DFT results

Nb8As7P in P1, no. 1 / PBE / mixing enthalpy with respect to I41md NbP and I41md NbAs: 3.815 meV/atom